First-principles data

LDA run on Ga₆PAs₅ [P31m], neutral Ga vacancy (V_Ga) (site 3 of 3), cell size N_atoms = 36 (remark: doubtful) finished: net spin moment of the cell = 0.185 μB, largest spin moment on one atom = 0.055 μB
r2SCAN run on La₂Cu₆P₃ [P31m], neutral Cu vacancy (V_Cu) (10-fold site), cell size N_atoms = 33 finished: density of states within about 0.4 eV of the Fermi level = 0.368 states/eV per atom
PET-OMat-S (machine-learned potential) run on Ti3In2 [R-3m] finished: bulk modulus = 95 GPa
r²SCAN+rVV10 run on ordered Sn₀.₂₅Si₀.₂₅Ge₀.₅(110) [Imm2], hydrogen-terminated film, 11.8 Å thick finished: electron affinity = 3.5 eV
LDA run on Sc6S5 [C2/m], (110) surface, 5.2 Å film (remark: doubtful: it includes the strain energy of another functional's geometry) finished: surface energy = 1.4 J/m²
PBEsol run on MoCo₄Pt [F4̄3m], neutral Mo-on-Pt antisite defect (Mo_Pt), cell size N_atoms = 24 finished: density of states within about 0.4 eV of the Fermi level = 1.516 states/eV per atom, spin polarisation near the Fermi level = -29.86 %, net spin moment of the cell = 9.295 μB, largest spin moment on one atom = 0.644 μB
r2SCAN run on WMoS₃Te [R3m] finished: calculated widest gap near the Fermi level = 0.511 eV, calculated gap between filled and empty levels = 0.511 eV
HISS run on Hg(101̄0) [P6₃/mmc], 11.0-Å-thick slab finished: work function = 4.4 eV [experiment: Hg (solid, R-3m): work function 4.49 eV (83 to 234 K, photoelectric threshold)]